Relaxed structures from a DFT study of interstitial F near the interface of amorphous Al2O3 on amorphous InGaZn4O7

They can include metastable forms and reference structures, such as a clean host or a free molecule. Learned potentials proposed many of the starting structures, and made any amorphous part.

A periodic cell (Al104FGa22In22O310Zn88, charge +3), relaxed in HSE06:
547
Lattice="11 11 0 -11 11 0 0 0 25.5228" pbc="T T T"
Zn 3.544 4.376 0.02
Al 3.636 12.363 0.028
Zn 3.584 15.409 0.052
Zn 0.564 1.357 0.157
O -2.44 7.769 0.165
Zn 0.567 12.368 0.185
O -5.497 14.892 0.154
O 5.536 14.918 0.177
O -2.42 18.764 0.181
Al -0.31 4.579 0.311
Al -0.3 15.612 0.345
Zn 2.223 7.011 0.415
Zn -0.491 7.903 0.412
Zn -5.902 8.649 0.358
Zn 5.104 8.66 0.401
Zn 2.254 17.984 0.352
Zn -0.463 18.916 0.426
Ga -4.353 11.508 0.491
Ga 6.661 11.503 0.508
O -3.994 9.74 0.57
O 7.025 9.736 0.581
In -3.431 5.828 0.667
In -3.406 16.841 0.669
O -7.79 8.858 0.756
O 3.213 8.866 0.794
O 3.002 5.602 1.399
O -4.984 7.21 1.408
O 6.031 7.207 1.427
Zn -2.375 13.314 1.402
Zn 8.628 13.307 1.396
O 3.002 16.626 1.43
O -7.059 12.888 1.647
O 3.969 12.87 1.691
O -0.559 1.556 1.794
O -0.565 12.565 1.825
O -3.228 14.999 2.049
O -3.228 3.977 2.055
O -0.124 4.46 2.094
O 0.893 7.593 2.083
In -3.251 8.453 2.102
In 7.753 8.454 2.12
O -4.125 12.374 2.095
O 6.887 12.362 2.111
O -0.133 15.495 2.129
O 0.878 18.604 2.083
In -5.278 14.201 2.242
In 5.731 14.191 2.264
Zn -6.522 6.522 2.37
Zn 4.471 6.512 2.354
O -2.335 6.584 2.539
Zn 1.368 5.673 2.551
Zn -8.627 8.895 2.594
Zn 2.376 8.907 2.63
Zn 1.375 16.708 2.573
O -2.306 17.602 2.574
Zn -0.307 10.9 2.78
Zn 10.694 10.895 2.754
O -1.46 9.344 2.958
O -9.324 10.691 3
O 1.675 10.695 3.035
Ga -7.938 11.965 3.001
Ga 3.064 11.967 3.037
O -1.465 20.354 2.954
Zn 0.337 2.782 3.138
Zn 0.339 13.803 3.157
O -6.116 15.873 3.293
O 4.885 15.872 3.303
Zn -0.502 7.675 3.502
Zn -0.518 18.672 3.503
In -2.068 4.815 3.622
O -7.206 7.904 3.61
O 3.811 7.9 3.606
O -4.036 9.563 3.643
In -2.052 15.82 3.636
O 6.96 9.569 3.654
O 2.183 2.439 3.774
O -6.59 11.006 3.785
O 4.399 11.004 3.834
Zn -4.672 11.621 3.825
Zn 6.315 11.626 3.847
O 2.181 13.443 3.8
O -5.476 13.523 4.345
O 1.961 5.451 4.423
Zn -5.72 8.932 4.419
Zn 5.28 8.938 4.442
O 5.529 13.524 4.367
O 1.953 16.446 4.453
In 3.449 3.85 4.602
Ga -2.351 9.974 4.61
Ga 8.651 9.991 4.607
In 3.452 14.857 4.607
O -0.799 3.385 4.669
O -0.786 14.4 4.691
Zn -5.241 5.706 4.839
O 0.953 8.389 4.829
O -0.727 11.138 4.786
O 10.276 11.155 4.762
Zn -5.235 16.724 4.819
O 0.946 19.381 4.818
O -1.038 6.31 4.996
Zn 2.627 7.288 5.052
Zn -9.942 10.339 5.067
Zn 1.06 10.349 5.11
O -1.04 17.313 5.052
Zn 2.62 18.286 5.066
O -3.419 4.991 5.274
O -3.42 16.003 5.272
O -3.335 11.392 5.355
O 7.667 11.403 5.365
O -4.64 7.359 5.55
O 6.36 7.36 5.575
In 0.381 4.822 5.701
Zn -6.726 11.5 5.659
Zn 4.253 11.486 5.713
O -2.076 8.612 5.837
In 0.382 15.831 5.758
O -2.07 19.629 5.827
Ga -2.868 6.824 5.895
Zn -1.586 12.514 5.931
Zn 9.397 12.541 5.901
Ga -2.863 17.851 5.916
O -8.585 11.227 6.138
In -4.552 14.215 6.146
O -6.357 15.634 6.058
O 4.634 15.621 6.081
O -5.993 9.715 6.182
O 5.031 9.726 6.204
O 2.399 11.226 6.205
In 6.426 14.203 6.188
In -0.214 7.947 6.544
In -0.215 18.954 6.542
O 1.79 3.57 6.641
O 1.759 14.592 6.737
O 3.266 7.683 6.825
Zn -4.404 10.748 6.873
Zn 6.604 10.772 6.895
O 3.242 18.66 6.852
Zn 1.496 1.648 6.954
O -5.617 12.434 6.996
O 5.36 12.433 7.042
Zn 1.508 12.665 7.033
O -2.812 13.451 7.13
Zn -5.675 8.082 7.205
Zn 5.335 8.1 7.228
O 8.167 13.431 7.151
Zn -8.161 9.573 7.319
O 0.534 6.143 7.388
Zn 2.811 9.566 7.4
O 0.793 9.394 7.545
O 0.523 17.181 7.452
O 0.819 20.406 7.502
O -0.312 1.451 7.556
O -0.308 12.44 7.608
O -2.32 6.78 7.72
O -2.34 17.85 7.765
Zn 4.671 5.103 7.934
Zn 4.637 16.085 7.971
Zn 2.297 6.77 8.184
O -4.771 15.003 8.175
O 6.203 14.988 8.213
Zn 2.295 17.804 8.274
O -4.241 9.578 8.399
O 6.718 9.593 8.426
Zn -1.323 2.804 8.536
Ga 1.944 3.801 8.488
O -5.428 6.713 8.527
Zn -6.796 12.158 8.52
Zn -1.302 13.844 8.525
Zn 0.029 21.793 8.524
O 5.596 6.725 8.564
Zn 0.054 10.792 8.621
Zn 4.212 12.175 8.592
Ga 1.931 14.833 8.587
Zn -4.047 13.296 8.729
Zn -3.727 5.552 8.831
Zn 6.972 13.312 8.794
Zn -3.715 16.588 8.761
Zn -0.814 5.662 8.883
O -7.142 10.26 8.855
O 3.809 10.284 8.937
O -8.467 13.089 8.857
O 2.529 13.108 8.927
Zn -0.77 16.744 8.968
O 3.093 5.091 9.068
In -2.687 8.413 9.061
O 3.087 16.126 9.15
In 8.242 8.443 9.153
O -2.229 15.455 9.324
O 0.376 3.983 9.396
O -2.243 4.375 9.37
O 0.358 15.033 9.485
O 9.51 10.041 9.621
O -1.527 10.051 9.626
O 2.345 7.679 9.829
O -5.339 12.347 9.873
O 2.257 18.718 9.933
Zn -5.315 10.174 10.014
O 5.691 12.34 9.954
Zn 5.615 10.173 10.052
O 8.574 12.931 10.105
O -2.448 13 10.067
O -0.63 7.07 10.21
O -9.817 10.942 10.153
O 1.114 10.926 10.287
O -3.489 7.039 10.388
Zn -5.484 7.214 10.389
Zn 5.519 7.223 10.43
O -0.62 18.053 10.419
O -3.482 18.048 10.512
In -8.135 9.578 10.578
In 2.792 9.562 10.673
Ga 8.509 11.227 10.736
Ga -2.489 11.285 10.697
In -8.886 12.674 10.938
Ga 1.017 7.209 10.953
In 2.118 12.655 10.994
Ga -2.626 14.656 10.997
Ga -2.599 3.587 11.118
Zn 3.447 5.057 11.091
O -6.252 8.799 11.201
O 4.698 8.771 11.246
Ga 1.043 18.217 11.178
Zn -0.127 20.984 11.194
Zn -0.286 9.836 11.315
O 7.18 10.152 11.264
O -3.889 10.384 11.335
Zn 3.457 16.077 11.263
Zn 0.303 4.29 11.354
Ga -5.667 13.358 11.352
Ga 5.376 13.424 11.396
O -7.341 14.142 11.42
O -4.42 14.747 11.365
O 6.598 14.819 11.391
O 3.681 14.144 11.492
Zn 0.331 15.405 11.464
Zn -2.073 6.887 11.71
O -7.592 11.243 11.737
O 3.459 11.259 11.792
Zn -2.039 17.861 11.816
O -1.463 4.873 11.872
O 1.638 5.704 11.949
O -1.548 15.867 11.92
O -6.051 6.118 11.97
O 4.874 6.059 11.972
O 1.137 8.709 12.003
O 0.552 2.489 12.072
O -1.34 11.246 12.134
O 0.617 13.597 12.111
O 1.692 16.725 12.106
O 0.934 19.763 12.137
O 9.633 11.05 12.213
O -1.656 8.584 12.625
Zn -4.549 5.24 12.796
Zn -4.716 16.058 12.759
O 8.478 13.496 12.902
Ga -0.891 1.646 13.005
Zn 4.71 7.816 12.986
Zn -6.224 7.87 12.967
Zn 7.627 9.549 13.013
Zn -3.271 9.609 12.977
Ga -0.826 12.738 12.989
O -5.471 12.492 13.056
O 5.593 12.586 13.148
O -2.483 13.618 13.086
Al -7.018 11.517 13.345
Al 4.051 11.523 13.4
O -2.094 19.066 13.445
O -3.024 6.23 13.629
Al 1.927 6.086 13.741
Zn -0.057 8.549 13.668
Zn -1.432 5.181 13.819
Zn -1.741 15.533 13.829
Zn -0.122 19.529 13.793
O 2.966 7.516 13.893
O 3.077 18.577 13.868
O -8.03 12.709 14.032
O 6.287 8.312 14.098
O -4.584 8.447 14.114
Ga -3.938 12.993 14.105
Ga 7.124 13.307 14.148
Zn 4.315 14.197 14.067
O -3.291 16.68 14.104
Al 2.094 17.093 14.074
Zn 1.343 2.713 14.169
O 3.075 12.671 14.178
Zn 1.497 13.789 14.16
Zn -6.816 14.199 14.167
O 2.633 4.547 14.27
O 0.297 6.687 14.284
O 4.173 9.993 14.349
O -6.795 10.054 14.341
O 6.267 14.999 14.347
O 2.825 15.456 14.256
O -4.896 14.737 14.361
O 0.445 17.802 14.412
O -0.016 1.237 14.495
O -0.322 3.868 14.475
O 0.084 12.334 14.456
O -0.142 15.014 14.54
O 7.175 10.66 14.602
O -3.811 10.886 14.575
O 1.151 9.68 14.725
O 1.218 20.696 14.817
Al -8.174 8.965 14.926
Al 2.752 8.974 14.865
Al -3.296 18.378 14.863
Al -3.381 7.363 14.965
Al 5.76 9.76 15.248
Al -5.223 9.878 15.243
Al 0.333 11.04 15.525
Al -4.224 15.913 15.527
Al -10.705 10.975 15.613
O -1.866 7.883 15.785
O 7.811 12.825 15.826
O -3.149 12.958 15.845
F 4.032 5.898 16.017
O 9.65 10.246 15.96
O -1.319 10.485 15.984
Al 8.085 11.096 16.039
Al 5.994 15.751 16.033
O 4.491 16.654 16.045
Al 2.809 4.423 16.101
O 6.483 6.516 16.092
Al 0.075 6.771 16.081
Al -2.889 11.256 16.071
O -6.823 14.226 16.148
O 4.633 14.169 16.118
O 2.086 17.014 16.093
Al -0.268 3.869 16.198
Al 3.121 15.373 16.175
Al 0.485 17.718 16.168
O -4.047 6.396 16.268
O 1.659 14.217 16.314
Al -0.01 14.883 16.252
O -2.09 18.507 16.262
O 1.436 3.286 16.375
O 1.662 5.945 16.373
O 2.979 8.486 16.547
O -1.012 5.482 16.599
O -7.795 8.507 16.567
O 5.309 11.127 16.581
O -5.654 11.284 16.551
O 6.435 8.944 16.685
O -4.603 8.991 16.669
O -3.094 15.386 16.736
O -0.489 16.481 16.901
O -3.607 4.137 17.002
Al -1.29 9.031 16.983
O 1.023 11.457 17.005
O 0.299 8.262 17.096
O -10.169 11.584 17.096
Al 4.873 12.761 17.135
Al -6.2 12.907 17.119
O 0.399 19.244 17.091
Al -1.269 19.852 17.056
Al 3.036 6.766 17.177
O -1.149 2.91 17.301
O -0.965 13.886 17.273
Al 3.531 17.445 17.398
Al -2.555 5.442 17.542
Al -2.861 13.728 17.476
Al 1.591 2.009 17.622
Al 1.676 12.937 17.555
Al 7.97 13.528 17.553
Al -2.125 16.627 17.595
Al 6.414 7.414 17.655
Al -4.594 7.54 17.803
O -3.272 11.026 17.782
O 7.714 10.961 17.791
Al 1.998 19.698 17.844
Al 1.799 8.848 17.92
Al 6.043 10.198 17.997
Al -4.928 10.331 17.979
O 3.347 12.524 17.996
O -7.724 12.564 18.002
O 3.204 15.681 17.976
O 3.256 4.826 18.092
O -4.778 13.607 18.064
O 4.661 4.927 18.188
O 6.178 13.316 18.238
O 4.907 6.326 18.445
O -5.972 6.626 18.436
O -3.251 6.681 18.617
O -3.309 17.566 18.551
O 2.444 18.202 18.605
O 2.435 7.373 18.667
O -1.512 9.494 18.68
O -1.491 20.43 18.712
O 5.675 8.622 18.931
O -8.731 10.068 18.863
O 2.238 10.158 18.932
O 1.14 3.008 19.018
O -5.066 8.899 19.048
O 1.165 13.901 18.952
Al -0.849 3.125 19.13
O -1.876 4.625 19.099
O 8.785 12.893 19.112
O -2.188 12.974 19.051
Al -0.72 14.106 19.125
O -1.781 15.624 19.11
Al -2.056 11.209 19.246
Al 8.944 11.132 19.258
O -5.845 11.273 19.318
Al -7.623 11.371 19.29
O 5.137 11.055 19.397
Al 3.39 11.417 19.366
Al 2.558 15.157 19.503
Al -5.189 14.147 19.682
Al 5.752 14.096 19.745
Al 2.497 4.14 19.855
O -4.553 4.701 20.042
O 1.117 5.407 20.046
Al -5.798 5.947 20.055
O 0.724 8.51 20.117
Al -1.008 8.562 20.073
O 3.958 14.06 20.145
O -4.497 15.727 20.15
O 1.173 16.282 20.053
Al -0.951 19.532 20.107
Al -2.834 5.682 20.165
O -6.979 14.107 20.167
Al -2.81 16.63 20.167
O 0.769 19.426 20.165
Al 5.227 5.917 20.267
O -0.314 11.321 20.286
O 10.702 11.28 20.272
Al 2.065 17.952 20.319
Al 1.971 7.061 20.354
Al -9.786 10.166 20.443
O -1.717 18.052 20.444
O -1.618 7.025 20.476
Al 1.183 10.234 20.489
Al -5.945 8.645 20.562
Al 4.966 8.683 20.57
O -3.197 10.839 20.568
O 7.775 10.757 20.578
O 3.597 16.569 20.635
O 3.579 5.584 20.683
O -8.518 11.435 20.807
Al -4.839 11.364 20.879
O 2.472 11.483 20.88
O -0.528 3.101 20.951
O -7.663 8.328 20.967
O 3.269 8.364 21.012
Al 6.156 11.344 20.951
O -0.439 14.068 20.953
O -4.957 13.112 21.111
O -5.113 7.171 21.163
O 5.845 7.233 21.217
O 5.928 13.07 21.174
Al 0.435 4.508 21.393
Al 0.613 15.391 21.437
Al -0.251 1.482 21.648
O -5.68 10.002 21.628
O -1.461 9.222 21.661
O 5.296 9.977 21.689
Al -0.239 12.479 21.702
O -1.429 20.204 21.68
O 2.091 3.871 21.883
Al -6.546 13.608 21.865
Al 4.28 13.628 21.888
O -2.646 5.597 22.017
O -2.589 16.574 22.033
O 1.811 6.69 22.147
O 2.212 14.774 22.06
O 1.855 17.631 22.125
Al -1.953 7.336 22.196
Al -2.563 10.524 22.24
Al 8.446 10.492 22.25
Al -1.965 18.318 22.198
O -10.019 10.098 22.38
O 0.948 10.117 22.398
Al 3.258 5.366 22.521
O 9.253 12.146 22.521
O -1.751 12.17 22.542
Al 3.308 16.34 22.508
Al -8.617 11.345 22.586
Al -7.999 8.07 22.733
Al 2.354 11.358 22.661
O -6.967 12.151 22.743
Al 2.969 8.089 22.783
O 3.989 12.155 22.836
O -6.276 15.102 22.812
O 4.728 15.088 22.832
O 1.104 1.668 22.868
O -0.27 4.895 22.963
O -3.353 7.968 22.999
O 7.643 7.965 23.015
O 6.852 11.333 22.967
O -4.151 11.352 22.963
O 1.069 12.656 22.976
O -0.186 15.823 22.973
O -6.758 6.834 23.143
Al -4.997 7.224 23.065
Al 5.974 7.269 23.122
O 4.208 6.838 23.164
O -0.561 7.536 23.299
Al -2.017 15.604 23.349
O -0.545 18.498 23.268
Al -2.093 4.638 23.353
Al -0.379 9.345 23.404
Al -5.908 10.557 23.37
Al 5.067 10.564 23.412
O -3.441 14.417 23.405
O 7.553 14.399 23.392
Al -0.354 20.316 23.376
O 3.259 9.849 23.51
O -7.709 9.856 23.463
Al -3.101 12.694 23.545
Al 7.908 12.682 23.534
Al 1.636 3.28 23.697
Al 0.809 6.384 23.668
Al 0.843 17.369 23.65
Al 1.657 14.307 23.791
O -2.031 9.98 23.907
O 8.989 9.963 23.913
O 2.249 5.066 24.031
Al 6.048 15.233 24.011
Al -4.949 15.255 24.016
O -5.229 8.881 24.076
O 5.759 8.881 24.112
O 2.303 16.117 24.093
O -4.425 5.888 24.195
O -4.463 16.914 24.224
O 1.96 18.881 24.197
O 1.943 7.87 24.25
Al -3.294 8.905 24.551
Al 7.729 8.902 24.57
O -7.977 13.744 24.675
O 3.028 13.761 24.773
O 0.393 3.173 25.039
Al -8.862 9.581 24.976
Al 2.125 9.584 25.028
O -1.932 4.749 25.131
O 0.306 9.55 25.109
O -5.939 11.422 25.06
O 5.063 11.406 25.101
O 0.411 14.196 25.118
O -1.91 15.762 25.127
O 0.32 20.539 25.085
O -2.991 12.494 25.263
O 8.009 12.487 25.256
O 0.35 6.151 25.423
O -8.817 11.344 25.423
O 0.364 17.169 25.417
O 2.184 11.344 25.472
Al -7.371 12.369 25.507
